First-principles data

With HSE06, we obtain for a Zr_Nb center in Ta2NbCN2 [P3m1] (1 in 4) an electronic DOS in a window of about ±0.4 eV centered on the Fermi energy of 0.343 states/eV per atom. Calculations on a Ga_Zn center (next to 1 Ni, 7 Rh and 6 Zn) in Rh2NiZn3 [P-3m1] (1 in 18) with LDA yield an electronic DOS in a window of about ±0.4 eV centered on the Fermi energy of 0.474 states/eV per atom. Calculations on Sc3ZrSn2 [P-4m2] with HSE06 (remark: doubtful: the average over energy may be far from the value at the Fermi level itself, and can even change the other way) yield an electronic DOS in a window of about ±0.4 eV centered on the Fermi energy of 0.549 states/eV per atom. With PBEsol, we obtain for Sr substituting for Zr in Zr2Si [I4/mcm] (1 in 16) an electronic DOS in a window of about ±0.4 eV centered on the Fermi energy of 0.749 states/eV per atom. With r²SCAN, we obtain for Sn substituting for Mg (next to 10 Mg and 2 Ni) in Mg5Ni [P-62m] (1 in 30) an electronic DOS in a window of about ±0.4 eV centered on the Fermi energy of 0.389 states/eV per atom. With PBEsol, we obtain for a Pb_Al center in Pd3Al [I4/mcm] (1 in 8) an electronic DOS in a window of about ±0.4 eV centered on the Fermi energy of 0.577 states/eV per atom. Calculations on a N_i^0 center in TaNb8 [I4/mmm] (27-atom cell) with r2SCAN+SOC (remark: doubtful) yield an electronic DOS in a window of about ±0.4 eV centered on the Fermi energy of 1.136 states/eV per atom. With LDA, we obtain for a neutral Ba vacancy in Ba2IrAgC [P4/mmm] (30-atom cell) an electronic DOS in a window of about ±0.4 eV centered on the Fermi energy of 0.392 states/eV per atom. Calculations on a Co_Si center in Hf5Si3 [P6_3/mcm] (1 in 12) with HSE06 yield an electronic DOS in a window of about ±0.4 eV centered on the Fermi energy of 0.443 states/eV per atom. Calculations on TaRuRhGa [I-4m2] with PBEsol yield an electronic DOS in a window of about ±0.4 eV centered on the Fermi energy of 0.326 states/eV per atom. With SOGGA, we obtain for Co substituting for Ni (site 3 of 7) in Pt3Ni7 [Pmm2] (1 in 28) an electronic DOS in a window of about ±0.4 eV centered on the Fermi energy of 1.491 states/eV per atom, a spin polarization near the Fermi level of -48.69 %, a total spin magnetic moment of the cell of 22.11 μ_B and a largest local magnetic moment (spin contribution) of 1.849 μ_B. With PBEsol, we obtain for a neutral Bi-on-Ti antisite in Ti6InBi [Pm-3] (32-atom cell) an electronic DOS in a window of about ±0.4 eV centered on the Fermi energy of 1.321 states/eV per atom.